Calculations on SbBO3 (R3m) with r²SCAN+rVV10 yield a magnetic moment of 0.00 μB/atom.